Calculated properties

According to PBEsol, trigonal BaSr2ZnSi2O8 [P-3m1, no. 164] has an ε_s of 21.1.